When CeCd3P3 [P63/mmc] is calculated with r2SCAN shifted to the HSE06 gap, the refractive index at long wavelengths is 3.28, the electronic permittivity is 10.8, the refractive index at 589 nm is 4.00, the birefringence at long wavelengths is 0.148, the birefringence at 589 nm is 0.165 and the onset of direct absorption at 1 per μm is 1.20 eV.